Simulation summary

r²SCAN+rVV10 gives a shorted BaTiO3 FeCAP (P4mm phase, (001) orientation) with RuO2-terminated SrRuO3(001) on both sides (17 cation planes thick, ending in BaO, at -1% biaxial strain, cubic perovskite SrRuO3 strained to fit the film, abrupt single-domain model, planes counted from the interface that the polarization points away from) (remark: not checked against measurements) an out-of-plane polar displacement of cations relative to anions in cation layer 7 of 0.09 angstrom, an out-of-plane polar displacement of cations relative to anions in cation layer 8 of 0.12 angstrom, an out-of-plane polar displacement of cations relative to anions in cation layer 9 of 0.09 angstrom, an out-of-plane polar displacement of cations relative to anions in cation layer 10 of 0.12 angstrom, an out-of-plane polar displacement of cations relative to anions in cation layer 11 of 0.09 angstrom and an out-of-plane polar displacement of cations relative to anions in cation layer 12 of 0.12 angstrom.
r²SCAN+rVV10 gives a shorted capacitor of (0001)-oriented wurtzite-type Al0.67Sc0.33N with (001)-oriented, MoO2-terminated SrMoO3 electrodes (8 cation planes thick, ordered alloy with zigzag chains of the rarer cation, cubic perovskite SrMoO3 strained to fit the film, single domain, polarity named as it started, planes counted from the interface that the polarization points away from) (remark: not checked against measurements; the film didn't stay uniform, so its phase and any polarization are only the starting ones; an electrode reconstructed; an interface reacted) an out-of-plane polar displacement of cations relative to anions in cation layer 7 of 0.43 angstrom and an out-of-plane polar displacement of cations relative to anions in cation layer 8 of 0.44 angstrom.
r²SCAN+rVV10 gives a shorted capacitor of tetragonal (P4mm) PbTiO3 (001) between SrO-ended SrMoO3(001) electrodes (17 cation planes thick, ending in TiO2, cubic perovskite SrMoO3 strained to fit the film, abrupt single-domain model, planes counted from the interface that the polarization points away from) (remark: not checked against measurements) an out-of-plane polar displacement of cations relative to anions in cation layer 7 of 0.25 angstrom, an out-of-plane polar displacement of cations relative to anions in cation layer 8 of 0.31 angstrom, an out-of-plane polar displacement of cations relative to anions in cation layer 9 of 0.25 angstrom, an out-of-plane polar displacement of cations relative to anions in cation layer 10 of 0.31 angstrom, an out-of-plane polar displacement of cations relative to anions in cation layer 11 of 0.24 angstrom and an out-of-plane polar displacement of cations relative to anions in cation layer 12 of 0.30 angstrom.
r²SCAN+rVV10 gives a shorted thin-film capacitor of wurtzite-structured AlN(0001) with C-terminated TaC(111) as top and bottom electrodes (8 cation planes thick, rock-salt TaC strained to fit the film, abrupt single-domain model, planes counted from the interface that the polarization points away from) (remark: not checked against measurements) an out-of-plane polar displacement of cations relative to anions in cation layer 7 of 0.61 angstrom and an out-of-plane polar displacement of cations relative to anions in cation layer 8 of 0.61 angstrom.